Compound	Symmetry	Case	Functional	Remark	Result	measured
Ga4AlN3P2	C2	-	DFT (PBEsol)	-	volume per atom 14 Å³ per atom	-
ZnGaAsS(11-20) surface	R3m	17.6 Å slab	SG4	doubtful: it includes the strain energy of another functional's geometry	surface energy σ 0.5 J/m^2	-
LuPd2Si2	I4/mmm	-	DFT (PBEsol)	-	density of states within about 0.4 eV of the Fermi energy 0.489 states/eV per atom	-
Ti3Ga(111) surface	Pm-3m	9.2 Å slab	WC	-	density of states within about 0.2 eV of the Fermi energy 1.484 states/eV per atom	-
MgGaAlSe2Te2	P1	bromine replacing selenium (site 1 of 2), 1-in-10 replacement	DFT (PBEsol)	-	substitution energy 0.8 eV	-
La2SnSe5(100) surface	Pbam	8.1 Å slab	r²SCAN+SOC	-	electron affinity 5.3 eV	-
Hf12TeS3	P1	-	SevenNet-l3i5 (machine-learned potential)	-	maximum zone-centre phonon frequency ω_max of the modelled cell 265.3 cm-1	-
SnGe2STe2	Pm	neutral H interstitial, 24-atom cell	DFT-LDA	-	calculated widest DOS gap near the Fermi level E_F 0.681 eV; calculated HOMO-LUMO gap 0.000 eV	-
Ga3BAs4	P1	tellurium replacing boron, 1-in-4 replacement	r2SCAN meta-GGA	-	unit-cell parameter a 3.994 Å; b-axis lattice constant 6.704 Å; unit-cell parameter c 6.763 Å; average distance from the dopant site to its 4 nearest neighbors 2.772 Å; lattice volume change on a per-atom basis 4.833 %	-
Mg3RhPt2In3(10-10) surface	P-62m	20.0 Å slab	HSE12	doubtful: it includes the strain energy of another functional's geometry	surface energy σ 1.2 J/m^2	-
Ti6GaC(11-20) surface	R-3	7.7 Å slab	DFT (PBEsol)	-	density of states within about 0.2 eV of the Fermi energy 1.312 states/eV per atom	-
Pb3Cd3S5Se	P1	neutral antisite cadmium on the lead sublattice (site 2 of 3), pure-element reservoirs, 24-atom supercell	HSE06 hybrid DFT	-	formation energy -0.1 eV	-
Cu2HgGeS3Se	Cm	cadmium replacing mercury, 1-in-4 replacement	r2SCAN meta-GGA	-	unit-cell parameter a 7.890 Å; b-axis lattice constant 7.873 Å; unit-cell parameter c 6.590 Å; average distance from the dopant site to its 4 nearest neighbors 2.577 Å; lattice volume change on a per-atom basis -0.142 %	-
Sc4Ru3Si(110) surface	P4/mmm	11.4 Å slab	HSE06 hybrid DFT	-	calculated electronic band gap 0.0 eV	-
NbCuAl	I4mm	neutral hydrogen interstitial defect, cell size N_atoms = 27	r2SCAN meta-GGA	-	largest host-atom relaxation distance 0.106 Å	-
La4AgAl(110) surface	P4/mmm	5.4 Å slab	r2SCAN meta-GGA	-	mean nearest-neighbor separation 3.150 Å; vertical distance between the film's topmost and bottommost nuclei 3.019 Å; shortest nearest-neighbor distance 3.079 Å	-
Zn2PbMnO6	R3	-	PBEsol+U	-	calculated electronic band gap 1.1 eV	-
BaIn2Ga	Amm2	-	DFT (PBEsol)	-	lowest q = 0 optical phonon frequency ν_opt (minus sign if imaginary) 41.65 cm-1	-
Bi2Si2O7	C2/m	indium replacing silicon, 1-in-6 replacement	r2SCAN meta-GGA	-	unit-cell parameter a 7.149 Å; b-axis lattice constant 9.248 Å; unit-cell parameter c 4.842 Å; average distance from the dopant site to its 4 nearest neighbors 2.013 Å; lattice volume change on a per-atom basis 3.027 %	-
ZrCuGe(001) surface	Pnma	11.0 Å slab	HSE06 hybrid DFT	-	calculated electronic band gap 0.0 eV	-
chalcopyrite AgGaS2	I-42d	-	HSE06@PBE	-	calculated minimum vertical band gap 2.168 eV	band gap = 2.62 eV (298 K)
Pb4S3Te	Amm2	neutral tellurium vacancy, pure-element reservoirs, 32-atom supercell	OFR2	doubtful: it includes the strain energy of another functional's geometry	formation energy 2.2 eV	-
Sn2SiGe2	P1	-	r2SCAN meta-GGA	doubtful: the average over energy may be far from the value at the Fermi level itself, and can even change the other way	density of states within about 0.4 eV of the Fermi energy 0.062 states/eV per atom	-
InAu2SbBi2(11-20) surface	R3m	4.7 Å slab	BLYP	-	E_vac − E_VBM 3.6 eV	-